Calculated properties

strontium uranate [Cmmm, no. 65]
functional: r²SCAN
bulk modulus B: 103 GPa

Zn2Be3Te5 [P21]
functional: r²SCAN
bulk modulus B: 55 GPa

CuKSe$_{3}$Zr [Cmcm, no. 63]
functional: r²SCAN
bulk modulus B: 37 GPa

In$_{4}$O$_{8}$Ti [R3, no. 146]
functional: r²SCAN
bulk modulus B: 131 GPa

alpha-NaVO3 [C2/c]
functional: r2SCAN+U
bulk modulus B: 37 GPa

N$_{2}$RbV [Pbca, no. 61]
functional: r2SCAN+rVV10
bulk modulus B: 64 GPa

NiAu2Tl3Bi3 [P-62m]
functional: GGA-PBEsol
bulk modulus B: 64 GPa

O$_{4}$SnTa [C2/c, no. 15]
functional: r²SCAN
bulk modulus B: 135 GPa

InSiS3 [R-3]
functional: r2SCAN+rVV10
bulk modulus B: 37 GPa

AlBa$_{2}$Pt$_{2}$ [Immm, no. 71]
functional: r²SCAN
bulk modulus B: 46 GPa

BiAs3O6 [P212121]
functional: r2SCAN+rVV10
bulk modulus B: 30 GPa

AsSi$_{3}$Ta$_{2}$ [P2$_{1}$/m, no. 11]
functional: r²SCAN
bulk modulus B: 178 GPa

BaCs$_{2}$O$_{4}$Si [P2$_{1}$/c, no. 14]
functional: r²SCAN
bulk modulus B: 41 GPa

Li2TiN2 [Ibca]
functional: r²SCAN
bulk modulus B: 99 GPa

HfNi2Pt [P4/mmm]
functional: r²SCAN
bulk modulus B: 216 GPa

O$_{12}$PtTi$_{5}$ [P2$_{1}$2$_{1}$2, no. 18]
functional: r²SCAN
bulk modulus B: 232 GPa